Simulation summary

PBE gives orthorhombic Al2B3N4P [Imm2] ([001], [100] shear strain component = +2.25%) a mean nearest-neighbour distance of 1.748 Å, a shortest bond length from B to its first coordination sphere of 1.657 Å and a longest B bond length in the first coordination shell of 1.905 Å.
PBEsol predicts that a 2D form of ordered Hf0.5Zr0.5Se2 (uniaxial strain of +3% parallel to the shortest primitive vector, no Poisson relaxation) has a mean nearest-neighbour distance of 2.662 Å, a separation of the outermost nuclei along the surface normal of 3.103 Å, a shortest bond length from Hf to its first coordination sphere of 2.653 Å and a longest Hf bond length in the first coordination shell of 2.680 Å.
PBE predicts that trigonal ordered In0.5Ga0.5N [P3m1] ([11-20], [1-100] shear strain component = +3%) has a mean nearest-neighbour distance of 2.026 Å, a shortest bond length from N to its first coordination sphere of 1.947 Å and a longest N bond length in the first coordination shell of 2.200 Å.
PBE predicts that monoclinic FeTeS [P21/c] (uniaxial ε_[010] = +2%, ε⊥ = 0) has a mean nearest-neighbour distance of 2.394 Å, a shortest bond length from Te to its first coordination sphere of 2.477 Å and a longest Te bond length in the first coordination shell of 2.751 Å.
PBE gives quartz (SiO2) [P3121] (+1.5% biaxial strain in (0001), no Poisson relaxation) a mean nearest-neighbour distance of 1.637 Å, a shortest bond length from O to its first coordination sphere of 1.637 Å and a longest O bond length in the first coordination shell of 1.639 Å.
PBEsol predicts that cubic SrPbTi2O6 (strontium lead titanium oxide) [Fm-3m] (fixed BaSrTi2O6 cell) has a mean nearest-neighbour distance of 2.135 Å and an average nearest-neighbor distance at the 12-coordinate Pb site of 2.788 Å.
rev-vdW-DF2 gives trigonal ScAl2BN4 [P3m1] (fixed GaAl2BN4 cell) a mean nearest-neighbour distance of 1.803 Å and an average nearest-neighbor distance at the 3-coordinate Sc site of 1.925 Å.
PBE gives monoclinic TaMoC2 (tantalum molybdenum carbide) [C2/m] (fixed TaNbC2 cell) a mean nearest-neighbour distance of 2.171 Å and an average nearest-neighbor distance at the 6-coordinate Mo site of 2.240 Å.
PBE predicts that a 2D form of GaSe (gallium selenide) (uniaxially strained by +0.5% along a shortest lattice vector) has a mean nearest-neighbour distance of 2.483 Å, a separation of the outermost nuclei along the surface normal of 4.815 Å, a shortest bond length from Ga to its first coordination sphere of 2.470 Å, a longest Ga bond length in the first coordination shell of 2.500 Å and an in-plane transverse strain of -0.115 %.
LDA gives orthorhombic Au3Cu3Sn2 intermetallic [Amm2] ([001], [100] shear strain component = +3.38%) a mean nearest-neighbour distance of 2.598 Å and a shortest bond length from Au to its first coordination sphere of 2.614 Å.
PBEsol predicts that CaPbHf2O6 [P4/mmm] (on the lattice of SrPbHf2O6) has a mean nearest-neighbour distance of 2.221 Å and an average nearest-neighbor distance at the 12-coordinate Ca site of 2.876 Å.
PBE gives CdZnSn2O6 [R3] (+3% shear strain between [11-20] and [0001]) a mean nearest-neighbour distance of 2.083 Å, a shortest bond length from O to its first coordination sphere of 2.058 Å and a longest O bond length in the first coordination shell of 2.441 Å.
PBEsol gives a sheet of MoSSe (+1% uniaxial strain in its plane, at right angles to a shortest lattice vector) a mean nearest-neighbour distance of 2.435 Å, a separation of the outermost nuclei along the surface normal of 3.215 Å, a shortest bond length from S to its first coordination sphere of 2.397 Å, a longest S bond length in the first coordination shell of 2.405 Å and an in-plane transverse strain of -0.213 %.
PBE gives cubic Si4GeC3 [P-43m] (-3% biaxial strain in (110), no Poisson relaxation) a mean nearest-neighbour distance of 1.961 Å, a shortest bond length from Ge to its first coordination sphere of 2.185 Å and a longest Ge bond length in the first coordination shell of 2.194 Å.
PBE predicts that rhombohedral CoNi4Si10 (cobalt nickel silicide) [R-3m] (uniaxial ε_[0001] = -3%, ε⊥ = 0) has a mean nearest-neighbour distance of 2.292 Å, a shortest bond length from Ni to its first coordination sphere of 2.289 Å and a longest Ni bond length in the first coordination shell of 2.349 Å.
PBEsol gives 2H-CuInO2 [P63/mmc] (-3.6% biaxial strain in the (0001) plane, other dimensions held) a mean nearest-neighbour distance of 1.892 Å, a shortest bond length from O to its first coordination sphere of 1.812 Å and a longest O bond length in the first coordination shell of 1.812 Å.
PBE predicts that monoclinic ordered GaP0.5As0.25Sb0.25 [Pm] (fixed In4P2AsSb cell) has a mean nearest-neighbour distance of 2.600 Å and an average nearest-neighbor distance at the 4-coordinate Ga site of 2.682 Å.
PBEsol gives monoclinic Ta6Mo intermetallic [C2/m] (uniaxial ε_[010] = +3%, ε⊥ = 0) a mean nearest-neighbour distance of 2.798 Å, a shortest bond length from Mo to its first coordination sphere of 2.776 Å and a longest Mo bond length in the first coordination shell of 2.809 Å.
rev-vdW-DF2 predicts that graphite (C) [P63/mmc] (+1% biaxial strain in (0001), no Poisson relaxation) has a mean nearest-neighbour distance of 1.438 Å, a shortest bond length from C to its first coordination sphere of 1.438 Å and a longest C bond length in the first coordination shell of 1.438 Å.
LDA gives a sheet of GeP (+1.5% biaxial strain in its plane) a mean nearest-neighbour distance of 2.335 Å, a separation of the outermost nuclei along the surface normal of 4.843 Å, a shortest bond length from Ge to its first coordination sphere of 2.325 Å and a longest Ge bond length in the first coordination shell of 2.452 Å.
r²SCAN gives Cd2SeTe [Pmn21] (+2.25% shear strain between [001] and [100]) a mean nearest-neighbour distance of 2.702 Å, a shortest bond length from Te to its first coordination sphere of 2.809 Å and a longest Te bond length in the first coordination shell of 2.835 Å.
PBEsol predicts that CdZnO2 [P3m1] (+2.4% biaxial strain in the (0001) plane, other dimensions held) has a mean nearest-neighbour distance of 2.043 Å, a shortest bond length from Zn to its first coordination sphere of 1.961 Å and a longest Zn bond length in the first coordination shell of 2.072 Å.
PBE predicts that hexagonal Na2BaSnO4 (sodium barium tin oxide) [P-6m2] (fixed Na2PbSnO4 cell) has a mean nearest-neighbour distance of 2.175 Å and an average nearest-neighbor distance at the 3-coordinate Ba site of 2.322 Å.
PBE predicts that cubic ZrMn2 intermetallic [Fd-3m] (fixed ZrV2 cell) has a mean nearest-neighbour distance of 2.751 Å and an average nearest-neighbor distance at the 6-coordinate Mn site of 2.601 Å.